According to r2SCAN, Hf2W3Re (20-25) (R-3m, rhombohedral) has a vacuum work function of 3.9 eV. At the r2SCAN level, the (100) surface of Ba2LuGaSnO3 (P4/nmm) shows a vacuum work function of 2.5 eV. According to r2SCAN, Fe2Co (01-12) (P-3m1, trigonal) has a vacuum work function of 4.3 eV. At the r2SCAN level, ZrVB4 (110) (Pbam, orthorhombic) shows a vacuum work function of 4.6 eV. According to r2SCAN, Ti3Sn2B4 (0001) (P-3m1, trigonal) has a vacuum work function of 4.8 eV. According to r2SCAN, LaCoGe (100) (P213, cubic) (spin polarization neglected) has a vacuum work function of 2.9 eV. At the r2SCAN level, the (21-31) surface of ZrCu2Zn3 (P6/mmm) shows a vacuum work function of 4.3 eV. At the LDA level, Pt2Ti5N4 (0001) (P-3m1, trigonal) shows a vacuum work function of 4.8 eV. At the r2SCAN level, BaCo2P4 (321) (I4/mmm, tetragonal) shows a vacuum work function of 3.5 eV. At the r2SCAN+rVV10 level, Ba5Bi3 (0001) (P63/mcm, hexagonal) shows a vacuum work function of 1.8 eV. According to r2SCAN, the (321) surface of Cr2Si (I4/mcm) has a vacuum work function of 4.1 eV. At the r2SCAN level, the (10-11) surface of GdB2 (P6/mmm) shows a vacuum work function of 3.0 eV. At the r2SCAN level, Zr6Pd2Au (109) (I4/mmm, tetragonal) shows a vacuum work function of 3.9 eV. At the r2SCAN level, HfNi3 (116) (I4/mmm, tetragonal) (spin polarization neglected) shows a vacuum work function of 4.6 eV. At the PBEsol level, Y4Hf6Ga2N5 (001) (C2/m, monoclinic) shows a vacuum work function of 2.8 eV. At the PBEsol level, ScTiTaOs4Al (112) (P4/mmm, tetragonal) shows a vacuum work function of 4.6 eV. According to r2SCAN, Mg2Cu3Be (100) (P4332, cubic) has a vacuum work function of 3.9 eV. According to r2SCAN+rVV10, CaAl3 (11-20) (P63/mmc, hexagonal) has a vacuum work function of 3.7 eV. At the r2SCAN level, Ni3IrSe8 (10-11) (R-3, rhombohedral) shows a vacuum work function of 5.3 eV. At the r2SCAN level, PdPtHg2 (111) (Cmcm, orthorhombic) shows a vacuum work function of 4.7 eV. According to r2SCAN, the (105) surface of Ti6Ru3ZnAl2 (I4/mmm) has a vacuum work function of 3.8 eV. At the r2SCAN level, CuAl (110) (Pm-3m, cubic) shows a vacuum work function of 4.4 eV. At the r2SCAN level, Hf5Si4 (110) (P41212, tetragonal) shows a vacuum work function of 4.4 eV. According to r2SCAN, Ho3Pt2 (201) (P4/mbm, tetragonal) has a vacuum work function of 3.3 eV. According to r2SCAN+rVV10, the (2-1-14) surface of SnGe8 (P-3) has a vacuum work function of 4.6 eV. At the r2SCAN+rVV10 level, LaBiSe (110) (P4/nmm, tetragonal) shows a vacuum work function of 3.6 eV. At the r2SCAN level, the (130) surface of PdB (Cmcm) shows a vacuum work function of 4.9 eV. At the r2SCAN level, Sr2Pd2Zn (011) (Immm, orthorhombic) shows a vacuum work function of 2.6 eV. At the rev-vdW-DF2 level, TaMoSe (001) (P4/nmm, tetragonal) shows a vacuum work function of 4.0 eV. At the r2SCAN level, CsThIr4Si4 (001) (P4/mmm, tetragonal) shows a vacuum work function of 0.8 eV. According to r2SCAN, NbV2Si (102) (P42/mmc, tetragonal) has a vacuum work function of 4.2 eV. At the r2SCAN level, ordered Ta0.75Nb0.25Re (114) (I4/mmm, tetragonal) shows a vacuum work function of 4.8 eV.